Calculated properties

ML MoSe2/Au(110) interface
functional: r2SCAN+rVV10 with HSE06 band edges
remark: this method failed a lab check: a barrier's change between two contacts, against spectra
electron barrier: 0.570 eV
hole barrier: 1.24 eV

Bi2Te2Se/HfNBr heterobilayer
functional: r2SCAN+rVV10 with HSE06 band edges
remark: this method failed a lab check: barrier for holes
hole barrier from the lower sheet into the upper: -1.38 eV

cubic LaPd3(100)/tetragonal InGaSb2(001) [zincblende (100)] interface
functional: r2SCAN+rVV10
shortest distance across: 2.45 Å
interface dipole: 0.553 eV

Pa3Al [Pm-3m, #221]
functional: r²SCAN
formation energy: -0.12 eV per atom

a-Al2O3 with a Ta3Zn overlayer
functional: r²SCAN
remark: a learned potential made the glass
work function of the parted electrode: 4.01 eV
unrelaxed work of separation: 1.92 J/m²

Pm-3m MgPd(110) on P4/nmm BiOF(001)
functional: r2SCAN+rVV10 with HSE06 band edges
remark: this method failed a lab check: a barrier's change between two metals on one substrate
electron barrier: 0.206 eV
hole barrier: 4.00 eV

Fm-3m LaMg3(111) on R-3c AlF3(0001)
functional: r2SCAN+rVV10
remark: this method failed a lab check: work of separation
work of separation: 1.48 J/m²

cubic NaCl(100)/tetragonal BaWO4(001) interface
functional: r2SCAN+rVV10
work of separation: 0.615 J/m²
shortest distance across: 2.29 Å
interface dipole: -0.313 eV

orthorhombic RuGa2(001)/orthorhombic BaH2(001)
functional: r2SCAN+rVV10 with HSE06 band edges
valence offset (film less substrate): 2.78 eV
conduction offset (film less substrate): -0.515 eV

P3121 Te(10-10) on I-42m Ag2BaGeS4(110)
functional: r2SCAN+rVV10
work of separation: 0.485 J/m²
shortest distance across: 2.77 Å
interface dipole: -0.120 eV

β-BeO2H2(011)/orthorhombic Ca2Ge(001) interface
functional: r2SCAN+rVV10
work of separation: 0.757 J/m²
shortest distance across: 2.06 Å
interface dipole: -0.635 eV

Zn2AsI [I-42d, #122]
functional: r2SCAN+rVV10
bulk modulus: 43 GPa

monoclinic ZnSiO3(100)/rhombohedral Al2O3(01-12) interface
functional: r2SCAN+rVV10
work of separation: 1.81 J/m²
shortest distance across: 1.89 Å
interface dipole: -1.31 eV

cubic CoSi(111)/cubic K2Se(111) contact
functional: r2SCAN+rVV10 with HSE06 band edges
remark: this method failed a lab check: a barrier's change between two metals on one substrate
electron barrier: 1.31 eV
hole barrier: 1.65 eV

Pnnm NiSb2(010) on P6/mmm ZrB2(10-11)
functional: r2SCAN+rVV10
work of separation: 1.74 J/m²
shortest distance across: 2.13 Å
contact potential: 0.688 eV

cubic La2Hf2O7(110)/c-BN(110)
functional: r2SCAN+rVV10 with HSE06 band edges
valence offset (film less substrate): -0.815 eV
conduction offset (film less substrate): -0.703 eV

cubic ScN(100)/hexagonal AlN(10-10) interface
functional: r2SCAN+rVV10
work of separation: 1.81 J/m²
shortest distance across: 1.98 Å
interface dipole: -0.704 eV

hexagonal WSe2(0001)/trigonal SrMg2Sb2(0001)
functional: r2SCAN+rVV10 with HSE06 band edges
valence offset (film less substrate): -0.836 eV
conduction offset (film less substrate): -0.715 eV

WC-type MoP(0001)/monoclinic ScAl3N4(010) [wurtzite (11-20)] interface
functional: r2SCAN+rVV10
shortest distance across: 1.98 Å
interface dipole: 0.962 eV

rhombohedral CdCN2(01-12)/cubic SrTiO3(100)
functional: r2SCAN+rVV10 with HSE06 band edges
valence offset (film less substrate): 1.16 eV
conduction offset (film less substrate): 1.42 eV

I41md NbP(103) on Fm-3m RbF(100)
functional: r2SCAN+rVV10 with HSE06 band edges
remark: this method failed a lab check: a barrier's change between two metals on one substrate
electron barrier: 2.94 eV
hole barrier: 4.81 eV

Pnma LaInO3(001) on F-43m TiPtGe(110)
functional: r2SCAN+rVV10 with HSE06 band edges
valence offset (film less substrate): -3.27 eV
conduction offset (film less substrate): -0.425 eV

tetragonal YSi2(001)/cubic CaS(100) contact
functional: r2SCAN+rVV10 with HSE06 band edges
remark: this method failed a lab check: a barrier's change between two metals on one substrate
electron barrier: 0.799 eV
hole barrier: 2.60 eV

cubic LaSe(100)/hexagonal BeO(10-10) contact
functional: r2SCAN+rVV10 with HSE06 band edges
remark: this method failed a lab check: a barrier's change between two metals on one substrate
electron barrier: 3.65 eV
hole barrier: 5.95 eV

AlB2-type YSi2(11-20)/rhombohedral Sb2TeSe2(0001) interface
functional: r2SCAN+rVV10
remark: this method failed a lab check: work of separation
work of separation: 0.538 J/m²

hexagonal PtSn(10-11)/cubic GaSb(100) interface
functional: r2SCAN+rVV10
shortest distance across: 2.47 Å
interface dipole: 0.841 eV

orthorhombic RuP2(101)/cubic Ge(100)
functional: r2SCAN+rVV10 with HSE06 band edges
valence offset (film less substrate): -0.695 eV
conduction offset (film less substrate): -0.320 eV

F-43m ZnSe(110) on Pnma CaTiO3(001)
functional: r2SCAN+rVV10
work of separation: 0.992 J/m²
shortest distance across: 2.01 Å
interface dipole: 1.51 eV

orthorhombic GeS(100)/half-Heusler DyNiSb(110) interface
functional: r2SCAN+rVV10
work of separation: 1.13 J/m²
shortest distance across: 2.28 Å
interface dipole: 0.0754 eV

interface of In0.375Ga0.625As0.875Sb0.125 with Al0.3125In0.6875As (substrate: InP(001))
functional: HSE06+SOC
electron barrier from the first layer into the second: 0.221 eV
hole barrier from the first layer into the second: 0.281 eV
calculated first layer's gap: 0.502 eV
calculated second layer's gap: 1.00 eV

tetragonal Sn(110)/cubic ScSb(100) interface, coincidence cell 2
functional: r2SCAN+rVV10
work of separation: 1.03 J/m²
shortest distance across: 2.96 Å
contact potential: 0.182 eV

Ir(111)/Li3PO4(010) interface
functional: r2SCAN+rVV10 with HSE06 band edges
electron barrier: 4.70 eV